First-principles data

[r2SCAN] VSi₂C₃ (Cmc2₁): density of states within about 0.4 eV of the Fermi level = 0.292 states/eV per atom, spin polarisation near the Fermi level = 90.05 %, largest spin moment on one atom = 1.030 μB
[r2SCAN] Zr2Fe2GeSb (I-42d), spins alternating (001) planes: net magnetic moment = 0.00 μB per atom
[LDA] Cd₂CaCs₂S₄ (C2/m): formation energy = -1.47 eV per atom
[SevenNet-0 (machine-learned potential)] BiSc₃O₇ (Cmcm): formation energy = -2.59 eV per atom